DFT results

Formula	Space group	System	Theory	Bader charge of Zr (ground state) [e]	Change in the Bader charge of Zr (from the perfect crystal) [e]
monoclinic ZrO2	P21/c	Tc on Zr's site, charge +3, atom: Zr with 7 O at 2.04 to 2.34 Å, 4.0 Å from the defect	DFT-r2SCAN	2.67	0.01